First-principles data

a single Cu adatom on Ta(110) with Co in a quarter of its top layer; DFT-PBEsol (remark: the added element's arrangement is assumed); nearest Ta neighbor distance in the transition-state geometry of the most favorable hop: 2.49 Å; adatom z coordinate at the saddle point of the easiest hop, with the clean surface's topmost atom at z = 0: 2.04 Å; Bader charge at the transition state of the lowest-barrier hop: -0.35 e; adatom spin moment magnitude (Hirshfeld) at the lowest-barrier hopping saddle point: 0.00 μ_B
a single Ru adatom on bare θ-TaN(0001), ending in Ta; rev-vdW-DF2; nearest Ta neighbor distance at the minimum-energy binding site: 2.49 Å; vertical distance above the outermost atom of the clean surface, at the minimum-energy site: 1.85 Å; net atomic charge from Bader analysis at the most stable site: -0.80 e; size of the adatom's Hirshfeld spin moment at its lowest-energy binding site: 0.00 μ_B